{"formula": "low-density non-crystalline InGaZnO₄ (mass density 4.75 g/cm³)", "case": "O atom (bonded to 2 In and 2 Zn; 2.59 Å from the defect) at an O vacancy (charge 0; the missing O was bonded to 1 In and 3 Zn; nearest metals Zn at 1.6 Å, In at 1.6 Å, Zn at 2.3 Å, Zn at 3.0 Å and Zn at 3.1 Å)", "xc": "LAK on r2SCAN geometries", "remark": "such values missed their lab check; a learned potential made the glass; includes a lasting rearrangement of the glass", "¹⁷O quadrupolar coupling constant C_Q [MHz]": 1.16}
{"formula": "amorphous In-Ga-Zn oxide (In:Ga:Zn = 5:1:6)", "case": "O atom (bonded to 1 In and 3 Zn; 3.02 Å from the defect) at an O vacancy (charge 0; the missing O was bonded to 1 In, 1 Ga and 2 Zn; nearest metals Ga at 1.5 Å, In at 2.0 Å, Zn at 2.1 Å, Zn at 2.8 Å and Zn at 2.9 Å)", "xc": "HSE06 on r2SCAN geometries", "remark": "such values missed their lab check; a learned potential made the glass", "¹⁷O quadrupolar coupling constant C_Q [MHz]": 1.53}
{"formula": "amorphous In-Ga-Zn-O (In:Ga:Zn = 3:1:2)", "case": "O atom (bonded to 1 In, 1 Ga and 2 Zn; 3.29 Å from the defect) at an O vacancy holding one H (charge -1; as H on metal; the missing O was bonded to 2 In and 2 Zn; nearest metals In at 1.3 Å, In at 1.7 Å, In at 2.8 Å, Zn at 3.8 Å and Ga at 3.8 Å)", "xc": "HSE06 on r2SCAN geometries", "remark": "such values missed their lab check; a learned potential made the glass; metals trap two of the electrons, and in HSE06 such forms are almost never as stable as charge +1", "¹⁷O quadrupolar coupling constant C_Q [MHz]": 2.96}
{"formula": "amorphous gallium-zinc oxide (1:5 Ga:Zn)", "case": "O atom (neighbours Zn at 1.89 Å (which has 3 O), Zn at 1.98 Å (4 O), Zn at 2.06 Å (4 O), Zn at 2.17 Å (3 O); 3.3 Å from the defect) at an O vacancy holding one H (charge -1; as H on metal; the missing O was bonded to 4 Zn; nearest metals Zn at 1.7 Å, Zn at 2.1 Å, Zn at 2.2 Å, Zn at 2.7 Å and Ga at 3.1 Å)", "xc": "HSE06 on r2SCAN geometries", "remark": "such values missed their lab check; a learned potential made the glass; it may ionize in a larger cell; metals trap two of the electrons, and in HSE06 such forms are almost never as stable as charge +1", "¹⁷O quadrupolar coupling constant C_Q [MHz]": 1.73, "electric-field-gradient (EFG) asymmetry η": 0.48}
{"formula": "amorphous In-Ga-Zn-O (In:Ga:Zn = 1:3:6)", "case": "O atom (bonded to 1 Ga and 3 Zn; 3.78 Å from the defect) at interstitial H (charge +1; as a hydroxyl; nearest metals Zn at 2.4 Å, Ga at 2.4 Å, Ga at 2.5 Å, Ga at 2.5 Å and Zn at 2.6 Å)", "xc": "LAK on r2SCAN geometries", "remark": "such values missed their lab check; a learned potential made the glass; includes a lasting rearrangement of the glass", "¹⁷O quadrupolar coupling constant C_Q [MHz]": 2.57}
{"formula": "amorphous In-Ga-Zn-O (In:Ga:Zn = 2:2:1)", "case": "O atom (bonded to 3 In and 1 Ga; 3.96 Å from the defect) at interstitial H (charge +1; as a hydroxyl; nearest metals In at 2.3 Å, In at 2.6 Å, In at 2.7 Å, In at 2.7 Å and Ga at 3.0 Å)", "xc": "LAK on r2SCAN geometries", "remark": "such values missed their lab check; a learned potential made the glass; includes a lasting rearrangement of the glass", "¹⁷O quadrupolar coupling constant C_Q [MHz]": 2.22}
{"formula": "amorphous In-Ga-Zn oxide (In:Ga:Zn = 10:1:1)", "case": "O atom (bonded to 4 In; 2.63 Å from the defect) at interstitial H (charge -1; as H on metal; nearest metals In at 1.9 Å, In at 2.2 Å, In at 2.6 Å, In at 3.2 Å and In at 3.3 Å)", "xc": "LAK on r2SCAN geometries", "remark": "such values missed their lab check; a learned potential made the glass; usually not the lowest form at this charge", "¹⁷O quadrupolar coupling constant C_Q [MHz]": -2.83}
{"formula": "amorphous In-Ga-Zn-O (In:Ga:Zn = 4:2:3)", "case": "O atom (bonded to 2 In and 2 Zn; 2.21 Å from the defect) at interstitial H (charge -1; as a hydroxyl; nearest metals Zn at 2.3 Å, Zn at 2.5 Å, Zn at 2.7 Å, In at 2.7 Å and In at 2.8 Å)", "xc": "r²SCAN", "remark": "such values missed their lab check; a learned potential made the glass; it may ionize in a larger cell; metals trap two of the electrons, and in HSE06 such forms are almost never as stable as charge +1", "¹⁷O quadrupolar coupling constant C_Q [MHz]": 3.12, "electric-field-gradient (EFG) asymmetry η": 0.79}
{"formula": "amorphous indium-zinc oxide (1:2 In:Zn)", "case": "O atom (bonded to 2 In and 2 Zn at 1.89 to 2.30 Å), defect-free, quenched sample 2", "xc": "HSE06 on r2SCAN geometries", "remark": "such values missed their lab check; a learned potential made the glass", "¹⁷O quadrupolar coupling constant C_Q [MHz]": -2.13}
{"formula": "amorphous In-Ga-Zn oxide (In:Ga:Zn = 5:1:3)", "case": "O atom (bonded to 2 In and 2 Zn at 2.06 to 2.14 Å), defect-free, quenched sample 4", "xc": "HSE06 on r2SCAN geometries", "remark": "such values missed their lab check; a learned potential made the glass", "¹⁷O quadrupolar coupling constant C_Q [MHz]": -1.97}
{"formula": "amorphous indium-gallium oxide (1:1 In:Ga)", "case": "O atom (bonded to 1 In and 2 Ga; 2.97 Å from the defect) at interstitial H (charge -1; as H on metal; nearest metals In at 1.9 Å, In at 2.0 Å, Ga at 2.6 Å, In at 2.9 Å and Ga at 3.4 Å)", "xc": "LAK on r2SCAN geometries", "remark": "such values missed their lab check; a learned potential made the glass; usually not the lowest form at this charge; includes a lasting rearrangement of the glass", "¹⁷O quadrupolar coupling constant C_Q [MHz]": -3.96}
{"formula": "amorphous In-Ga-Zn oxide (In:Ga:Zn = 1:1:4)", "case": "O atom (bonded to 3 In and 2 Zn; to 3 In and 1 Zn without the defect; 3.17 Å from the defect) at an O vacancy holding one H (charge -1; as H on metal; the missing O was bonded to 1 In and 2 Zn; nearest metals Zn at 1.9 Å, Zn at 1.9 Å, In at 2.5 Å, Zn at 3.0 Å and Ga at 3.1 Å)", "xc": "HSE06 on r2SCAN geometries", "remark": "such values missed their lab check; a learned potential made the glass; metals trap two of the electrons, and in HSE06 such forms are almost never as stable as charge +1; includes a lasting rearrangement of the glass", "¹⁷O quadrupolar coupling constant C_Q [MHz]": -1.08}
{"formula": "amorphous Ga2O3", "case": "O atom (bonded to 3 Ga; 2.62 Å from the defect) at interstitial H (charge +1; as a hydroxyl; nearest metals Ga at 2.5 Å, Ga at 2.6 Å, Ga at 2.9 Å, Ga at 3.0 Å and Ga at 3.3 Å)", "xc": "LAK on r2SCAN geometries", "remark": "such values missed their lab check; a learned potential made the glass", "¹⁷O quadrupolar coupling constant C_Q [MHz]": 5.09}